DFT results

Within PBEsol on r2SCAN geometries, the inclusion of four cubically stacked layers on (0001) in Zr (space group P63/mmc) (both faces together) (remark: not checked against measurements) is found to have a planar fault energy of 337 mJ/m². Within rev-vdW-DF2, the reaction Rh(cod)* + O* → Rh* + cyclo[CH(O)CH2CH2CHCHCH2CH2CH]* on Rh(211) (cod: 1,5-cyclooctadiene) (remark: this method puts whole depositions too far uphill) is found to have a reaction energy with each species adsorbed separately of 0.94 eV. the gas-phase dissociative ionization e⁻ + GeCl2(OMe) → GeCl2 + OCH3⁺ (rearranged) + 2 e⁻ was studied in r2SCAN-D4//ωB97X-D3(BJ) (remark: not checked against measurements), where its thermochemical reaction threshold ΔE(0 K) equals 9.14 eV. Within LC-ωPBE-D3(BJ)/SMD//B3LYP-D4, the solution-phase reaction H$_2$O + V(O)(OH)$_2$(OV(O)(OH)$_2$) → V(O)(OH)$_3$ + V(O)(OH)$_3$ (solvent: water) (1 mol dm⁻³ in pure water, undissociated forms, no explicit solvent) (remark: checked against only a few measurements) is found to have a free energy of reaction ΔG$_r$ (T = 25 °C) of 4.8 kJ/mol. Within DD-RSH-CAM, a Ti dopant on a C site in zinc-blende SiC (remark: a lower state may be missing; this method missed its lab check) is found to have a lower limit of the stable charge states of 0.00 e. Within HSE06 on r2SCAN geometries, an O atom (bonded to 3 Zn; 3.04 Å from the defect) at an O vacancy (charge +2; the missing O was bonded to 2 Ga and 2 Zn; nearest metals Zn at 2.4 Å, Ga at 2.4 Å, Zn at 2.5 Å, Ga at 3.0 Å and Zn at 3.1 Å) in amorphous 1:3:6 indium-gallium-zinc oxide (remark: such values missed their lab check; a learned potential made the glass) is found to have a C_Q (e²qQ/h) of ¹⁷O of 5.22 MHz. The etch step (*O)3SnF + HF(g) + H2O(g) → (*O)2SnF2···*OH + H2O(g) (HF adding across the Sn-O back bond, with H2O as the proton's relay; Sn in place of the reacting Si atom) on α-cristobalite SiO2(101) with 4.9 single silanols per nm² (1.63 nm² cell) was studied in HSE06-D3(BJ)//r2SCAN+rVV10, where its calculated electronic band gap of the thin slab prior to the step, with surface states included equals 6.21 eV, its highest occupied level of the slab relative to the vacuum level before reaction equals -9.18 eV, its E$_{LUMO}$ (slab, before reaction, vs. vacuum) equals -2.97 eV, its calculated band gap E$_g$ of the thin slab after reaction (surface states included, any gas-phase product removed) equals 6.08 eV, its highest occupied energy level of the slab relative to vacuum after the reaction step and removal of any gaseous product equals -9.28 eV and its lowest unoccupied energy level of the slab relative to vacuum after the reaction step and removal of any gaseous product equals -3.20 eV. the formation of the loosely bound complex NCl$_2$⁻ and a free Br atom by DEA to NCl$_2$Br in the gas phase was studied in r2SCAN-D4//ωB97X-D3(BJ) (remark: not checked against measurements), where its thermochemical reaction threshold ΔE(0 K) equals -1.22 eV. the gas-phase ion-pair formation e⁻ + HfH2Cl → HfHCl⁺ + H⁻ + e⁻ was studied in r2SCAN-D4//ωB97X-D3(BJ) (remark: not checked against measurements), where its thermochemical reaction threshold ΔE(0 K) equals 9.64 eV. TaCl$_2$/ε-TaN(10$\bar{1}$1) (N-terminated surface) was studied in rev-vdW-DF2 (remark: this method missed its lab check), where its formation energy (reference species: Ta(s), HCl(g), H$_2$(g)) equals -3.61 eV. Within r2SCAN, wurtzite AlN alloyed with Mg and Mo at 12.5% and 4.17% of the cation sites, respectively (cell and ions relaxed to zero stress, single Al$_{40}$Mg$_6$Mo$_2$N$_{48}$ SQS cell) (remark: not checked against measurements) is found to have a lattice constant a of 3.160 Å and a c-axis lattice parameter of 5.001 Å. The N–N complex (N$_\text{O}$–N$_\text{O}$) in β-Ga$_2$O$_3$ (lowest-energy structure taken separately for each charge) was studied in r2SCAN (remark: the pair may not be bound; its two charges lie on unlike sites or axes; not checked against measurements), where its ε(0/-2) − E$_v$ equals 2.73 eV, its shift per unit pressure of the (0/-2) defect level measured from the valence band edge, E$_T$ − E$_V$ equals 17 meV/GPa and its rate of change with pressure of E$_C$ − E$_T$ for the (0/-2) level equals 28 meV/GPa. The reaction Si-O + H2O → Si-OH + H-O of one molecule with one Si-O bond in Si$_{30}$C$_{10}$O$_{55}$H$_{30}$ supercell representing OSG (SiCOH) with 1 terminal methyl per 3 Si (for one representative 1.6 Å Si–O bond, attacked Si coordinated by 4 O, leaving O by 2 Si, Si–O–Si angle 164°) was studied in r2SCAN+rVV10 (remark: this method missed its lab check on reaction energies; the glass is a bond-switching model), where its Δ$_r$G at 25 °C and gas partial pressures of 1 bar each equals 0.94 eV, its Δ$_r$G at 400 °C and gas partial pressures of 1 bar each equals 1.56 eV and its Δ$_r$G at 900 °C and gas partial pressures of 1 bar each equals 2.35 eV. Within ωB97M(2)//PBE0-D3(BJ), the gas-phase reaction TiCp(NMe2)3 + NH3 → TiCp(NH2)(NMe2)2 + HNMe2 (remark: not checked against measurements; the barrier from the reactants' complex may be much higher) is found to have a single-step enthalpy barrier at 298 K from separated reactants of 69.3 kJ/mol. Within PBE0-D3(BJ)//ωB97X-D3(BJ), the gas-phase dissociative electron attachment e⁻ + Si(CH2SiMe3)Cl3 → Si(CH2SiMe3)Cl2 + Cl⁻ (remark: not checked against measurements) is found to have a thermochemical reaction threshold ΔE(0 K) of 1.14 eV. Within r2SCAN+rVV10, GaN (wurtzite), Lu content 16.7% of cation sites ((0001) film, biaxial strain ε = +3%, one Ga$_{40}$Lu$_8$N$_{48}$ quasirandom cell, no domain walls) (remark: not checked against measurements) is found to have an elastic stiffness coefficient c11 (Voigt notation) of 265 GPa, an elastic stiffness coefficient c12 (Voigt notation) of 104 GPa, an elastic stiffness coefficient c13 (Voigt notation) of 102 GPa, an elastic stiffness coefficient c33 (Voigt notation) of 246 GPa and an elastic stiffness coefficient c44 (Voigt notation) of 90 GPa. the gas-phase reaction Al(dmap)(CH3)2 → Al(CH3N(CH2)CH2CH(CH3)O)(CH3) + CH4 (dmap: 1-dimethylamino-2-propoxide) was studied in PBE0-D3(BJ), where its transition-state imaginary frequency, given as a positive number equals 1389 cm^-1, its TS C···H distance (bond cleavage) equals 1.59 Å, its TS Al···C distance (bond cleavage) equals 2.177 Å and its C-H bond length in the transition state (forming bond) equals 1.396 Å. the gas-phase dissociative ionization e⁻ + TeMe(CF3) → TeMe⁺ + CF3 + 2 e⁻ was studied in B2GP-PLYP-D3(BJ)//ωB97X-D3(BJ) (remark: not checked against measurements), where its thermochemical reaction threshold ΔE(0 K) equals 10.46 eV. The reaction Si-CH3 + H2 → Si-H + CH4 of one molecule with one Si-CH3 bond in amorphous SiC:H with a hydrogen content of 42 at.% (simulation cell Si$_{40}$C$_{44}$H$_{60}$) (attack at Si in 4-fold C coordination, breaking a typical 1.88 Å bond to C, which has 3 H and 1 Si nearest neighbors and bond angles of 109°, 112° and 113° with that bond) was studied in PBE0-D3(BJ) on r2SCAN+rVV10 geometries (remark: barely checked against measurements; the glass is a bond-switching model; other bonds change too; probably about 0.2 eV too low, to judge by coupled cluster on molecules), where its reaction barrier measured from the free molecule and the empty glass equals 2.85 eV and its ΔE‡ relative to the molecule's lowest minimum beside the bond equals 2.74 eV. Sc(Me-amd) adsorbed on Al/Sc-terminated Al3Sc(111) (Me-amd: N,N'-dimethylacetamidinate) was studied in RPBE//rev-vdW-DF2 (remark: the same calculation in rev-vdW-DF2 missed its lab check), where its energy of formation from Sc(s), CH$_4$(g), NH$_3$(g) and H$_2$(g) equals 3.70 eV. Within rev-vdW-DF2, SiHI$_2$ adsorbed on the Mo(111) surface (remark: some starts fell apart, so it may be short-lived) is found to have a shortest I–Mo bond length between adsorbate and surface of 2.91 Å, a shortest Si–Mo bond length between adsorbate and surface of 2.35 Å, a shortest H–Mo bond length between adsorbate and surface of 2.04 Å, an I–Si bond distance in the adsorbate of 2.65 Å and a Si–H bond distance in the adsorbate of 1.60 Å. Within r2SCAN, an O atom (bonded to 2 In and 1 Zn at 1.91 to 2.08 Å) in amorphous-phase InGaZnO$_4$ (melt-quench model no. 3, without defects) (remark: such values missed their lab check; a learned potential made the glass) is found to have a C_Q (e²qQ/h) of ¹⁷O of 5.89 MHz and a quadrupolar asymmetry parameter η$_Q$ of 0.45. Within transition-state theory on optB88-vdW//r2SCAN+rVV10, the reaction N-H* + SnCl4 → N-SnCl3* + HCl on amorphous Si$_3$N$_4$ with 4.3 NH$_2$ and 4.3 NH per 100 Å² of surface (cell footprint 1.16 nm², gas pressure set to 10 Pa) (remark: r2SCAN+rVV10 missed its lab check on sticking probabilities; its edge-sharing tetrahedra may be unusually reactive; one patch of a glass that a learned potential made; the saddle may be that of another motion; the slab has a lower form) is found to have an Arrhenius E$_a$ of the reaction from the adsorbed state at 250 °C of 0.69 eV, a log k (base 10, k in s⁻¹) for the surface reaction from the adsorbed state at 250 °C of 6.9, a log10(k_−1/s⁻¹) for the reverse step at 250 °C of 12.7 and a log10 of the fraction of impinging molecules that react at 250 °C of 0.0. The C–H complex (C$_\text{O}$–H$_\text{i}$) in ZrHfO$_4$ (space group Pc) (polar orthorhombic phase, Hf and Zr in alternate (001) planes, charge 0, spin 1/2, on the O site with 2 Hf and 1 Zr at a mean 2.11 Å, about C1 symmetry, nucleus: Hf with 6 O at 2.05 to 2.23 Å, 1 C at 2.29 Å and 1 H at 2.48 Å, 2.29 Å from the atom with the most spin) was studied in HSE06 (remark: this charge is never the stable one), where its N↑ − N↓ in the atom's Voronoi cell equals 0.063 electrons, its s-orbital spin population in the atom's PAW sphere equals 0.003 electrons, its integrated p spin density inside the atomic PAW sphere equals 0.007 electrons and its d-projected spin magnetization within the atom's PAW sphere equals 0.048 electrons.